First-principles data

| Crystal | Case | Functional | Remark | Result |
|---|---|---|---|---|
| amorphous SiO2 with 4.1 OH per nm² | tricarbonyl(cycloheptatriene)molybdenum adsorbed on a full inhibitor layer of trimethoxy(propyl)silane (bound by Si(nPr)(OMe)3 + H* → SiC5H13O2* + CH4O; 2.8 per nm²), less one molecule per cell,, 1.45 nm² cell, gas at 10 Pa | transition-state theory on ωB97M-V//r2SCAN+rVV10 | not checked against measurements; one patch of a glass that a learned potential made; the slab has a lower form; with estimated vibrations | base-10 logarithm of the equilibrium fractional coverage of the intact adsorbate at 250 °C, without reactions -5.0 |
| gaseous AlH2(SH) | name: dihydrido(sulfanyl)aluminium | binary-encounter-Bethe (BEB) theory on Hartree-Fock orbitals with an ωB97M-V threshold | not checked against measurements | total electron impact ionisation cross-section at 12 eV 0.358 Å²; total electron impact ionisation cross-section at 15 eV 1.63 Å²; total electron impact ionisation cross-section at 20 eV 3.84 Å²; total electron impact ionisation cross-section at 30 eV 6.37 Å²; total electron impact ionisation cross-section at 50 eV 7.86 Å²; total electron impact ionisation cross-section at 70 eV 7.84 Å² |